DFT results

Task: estimate the optB88-vdW//rev-vdW-DF2 result for the AlH3(N(CH3)3) adsorbate on the Al,Co-terminated CoAl(110) slab bearing 3.3 preadsorbed CH2CHCH2 per nm² (in-plane cell area 0.91 nm²) (remark: the same calculation in rev-vdW-DF2 missed its lab check on clean surfaces; it may split as it lands).
Answer: ΔΔE_ads vs. clean surface (positive = weaker binding) 0.63 eV

Q: What does DFT (r2SCAN) give for a lithium-for-gallium substitution in hexagonal gallium nitride (charge -2, C3v symmetry, local vibrational mode: the 5th highest of 7, mostly of atoms other than the defect's Li, in a phonon gap)?
A: The squared amplitude of the normalized mass-weighted eigenvector on a nearby Ga atom (smaller value of 2 such atoms) is 0.02.